{"formula": "platinum(001) coating on zirconium silicate (100)", "xc": "r²SCAN+rVV10", "remark": "this method failed a lab check: a work of adhesion's change between two substrates", "work of separation [J m-2]": 1.13, "interfacial work of adhesion (bounded above by 2γ of the metal) [J m-2]": 1.13, "wetting angle θ [°]": 123}
{"formula": "tungsten(110) coating on divanadium carbide (110)", "xc": "r²SCAN+rVV10", "work of separation [J m-2]": 4.76, "interfacial work of adhesion (bounded above by 2γ of the metal) [J m-2]": 4.76, "wetting angle θ [°]": 77.5, "interfacial separation [Å]": 1.88}
{"formula": "platinum(100) on iron diphosphide (101)", "xc": "r²SCAN+rVV10", "remark": "this method failed a lab check: work of separation", "work of separation [J m-2]": 3.95}
{"formula": "barium oxide (100) on potassium chloride (100)", "xc": "r²SCAN+rVV10", "work of separation [J m-2]": 0.247, "shortest interatomic distance across the interface [Å]": 3.27, "dipole potential step across the interface [eV]": 0.107}
{"formula": "niobium(110) on cadmium chloride (0001)", "xc": "r²SCAN+rVV10", "remark": "this method failed a lab check: work of separation", "work of separation [J m-2]": 1.48}
{"formula": "nickel arsenide (10-10) on VTc(110)", "xc": "r²SCAN+rVV10", "work of separation [J m-2]": 3.27, "shortest interatomic distance across the interface [Å]": 2.40, "contact potential difference Φ(NiAs) − Φ(VTc) [eV]": 0.302}
{"formula": "yttrium antimonide (100) on gold(111), lattice match 2", "xc": "r²SCAN+rVV10", "work of separation [J m-2]": 1.63, "shortest interatomic distance across the interface [Å]": 2.71, "contact potential difference Φ(YSb) − Φ(Au) [eV]": -1.18}
{"formula": "vanadium(110) coating on hafnium nitride (110)", "xc": "r²SCAN+rVV10", "work of separation [J m-2]": 4.58, "interfacial work of adhesion (bounded above by 2γ of the metal) [J m-2]": 4.58, "wetting angle θ [°]": 55.5, "interfacial separation [Å]": 1.89}
{"formula": "trinickel diselenide (10-11) on ruthenium(10-10)", "xc": "r²SCAN+rVV10", "work of separation [J m-2]": 2.91, "shortest interatomic distance across the interface [Å]": 2.33, "contact potential difference Φ(Ni3Se2) − Φ(Ru) [eV]": -0.210}
{"formula": "lead sulfide (100) on KSmS2(10-14)", "xc": "r²SCAN+rVV10", "work of separation [J m-2]": 0.873, "shortest interatomic distance across the interface [Å]": 2.82, "dipole potential step across the interface [eV]": 0.545}
{"formula": "mercuric iodide (001) on dicalcium stannide (100)", "xc": "r²SCAN+rVV10", "work of separation [J m-2]": 1.32, "shortest interatomic distance across the interface [Å]": 3.04, "dipole potential step across the interface [eV]": 2.05}
{"formula": "lithium(110) on pentavanadium trisilicide (101)", "xc": "r²SCAN+rVV10", "work of separation [J m-2]": 2.22, "shortest interatomic distance across the interface [Å]": 2.43, "contact potential difference Φ(Li) − Φ(V5Si3) [eV]": -0.937}
{"formula": "beryllium telluride (110) on Ca4Sb2O(001)", "xc": "r²SCAN+rVV10", "work of separation [J m-2]": 0.252, "shortest interatomic distance across the interface [Å]": 3.45, "dipole potential step across the interface [eV]": -0.150}
{"formula": "silver(111) on platinum(111), lattice match 2", "xc": "r²SCAN+rVV10", "work of separation [J m-2]": 3.40, "shortest interatomic distance across the interface [Å]": 2.84, "contact potential difference Φ(Ag) − Φ(Pt) [eV]": -1.17}
{"formula": "copper(111) coating on lithium chloride (110)", "xc": "r²SCAN+rVV10", "remark": "this method failed a lab check: a work of adhesion's change between two substrates", "work of separation [J m-2]": 0.560, "interfacial work of adhesion (bounded above by 2γ of the metal) [J m-2]": 0.555, "wetting angle θ [°]": 134}
{"formula": "ScPtSb(110) on copper indium sulfide (110)", "xc": "r²SCAN+rVV10", "work of separation [J m-2]": 1.22, "shortest interatomic distance across the interface [Å]": 2.53, "dipole potential step across the interface [eV]": -0.811}
{"formula": "magnesium(10-11) on iron(II) fluoride (101)", "xc": "r²SCAN+rVV10", "remark": "this method failed a lab check: work of separation", "work of separation [J m-2]": 0.940}
{"formula": "indium(110) on Pd3B(110)", "xc": "r²SCAN+rVV10", "work of separation [J m-2]": 2.88, "shortest interatomic distance across the interface [Å]": 2.53, "contact potential difference Φ(In) − Φ(Pd3B) [eV]": -0.594}
{"formula": "ScAuSn(110) on t-ZrO2(100)", "xc": "r²SCAN+rVV10", "work of separation [J m-2]": 1.60, "shortest interatomic distance across the interface [Å]": 1.95, "dipole potential step across the interface [eV]": 1.30}
{"formula": "silver indium selenide (110) on RbNdS2(10-14), lattice match 2", "xc": "r²SCAN+rVV10", "work of separation [J m-2]": 0.545, "shortest interatomic distance across the interface [Å]": 2.52, "dipole potential step across the interface [eV]": 1.52}
{"formula": "Ti2AlC(0001) on Ti2AlN(0001)", "xc": "r²SCAN+rVV10", "work of separation [J m-2]": 4.90, "shortest interatomic distance across the interface [Å]": 2.81, "contact potential difference Φ(Ti2AlC) − Φ(Ti2AlN) [eV]": -0.664}
{"formula": "sodium hydride (100) on copper gallium diselenide (101)", "xc": "r²SCAN+rVV10", "work of separation [J m-2]": 0.612, "shortest interatomic distance across the interface [Å]": 1.56, "dipole potential step across the interface [eV]": -1.65}
{"formula": "Ba2ZnBi2(010) on rubidium hexachlorostannate (100)", "xc": "r²SCAN+rVV10", "work of separation [J m-2]": 0.306, "shortest interatomic distance across the interface [Å]": 3.40, "dipole potential step across the interface [eV]": -0.126}
{"formula": "Ca2ZnN2(001) on tin dioxide (100)", "xc": "r²SCAN+rVV10", "work of separation [J m-2]": 1.06, "shortest interatomic distance across the interface [Å]": 2.33, "dipole potential step across the interface [eV]": -3.52}